Computed values

With HLE17, we obtain for Ge3 O8 Ti1 (P2/m) a calculated smallest direct gap of 1.574 eV.
Calculations on Ti3Li (P4/mmm) with MACE-MPA-0 (machine-learned potential) (remark: without LO-TO splitting) yield a top optical phonon of 339 cm⁻¹.
With PET-OMat-S (machine-learned potential), we obtain for Cs3Au2I (Immm) (-3% uniaxial strain along [001]) (remark: without LO-TO splitting) a top optical phonon of 70 cm⁻¹.
Calculations on Au3 Bi1 Te4 (C2/m) (lattice parameters set to Ag₃BiTe₄ values) with r²SCAN+SOC yield a density of states within about 0.2 eV of the Fermi level of 0.343 states/eV per atom.
Calculations on As4 Ga1 N1 Sb4 (I-4) with PBEsol yield a density of states within about 0.2 eV of the Fermi level of 0.223 states/eV per atom.
With r²SCAN+SOC, we obtain for Si2 W1 Zr3 (Fmm2) a density of states within about 0.2 eV of the Fermi level of 0.570 states/eV per atom.
With PBEsol, we obtain for Cd1 In1 Mn1 (Pmmm) a calculated band gap of 0.0 eV.
Calculations on KLaTi2O6 (C2/m) with DD-RSH-CAM yield a calculated smallest direct gap of 7.054 eV.
With PBEsol, we obtain for Sr3Ca3SnS8 (R-3m) a lowest optical phonon at the zone centre (negative if imaginary) of 71.14 cm⁻¹.
Calculations on Ge2AsP (I41md) with HSE06 yield a density of states within about 0.4 eV of the Fermi level of 0.225 states/eV per atom, a highest zone-centre vibration of the computed cell of 325.8 cm⁻¹ and an energy of mixing from GeP and GeAs in the I4mm structure of 14.37 meV/atom.
With HSE12, we obtain for Ni2 Pd1 Sn4 (R-3m) (at a pressure of 12 GPa) a density of states within about 0.2 eV of the Fermi level of 0.228 states/eV per atom.
Calculations on 4Hb-TaS₂ (-1.5% (11-20) biaxial strain) with r2SCAN yield a density of states within about 0.4 eV of the Fermi level of 0.500 states/eV per atom.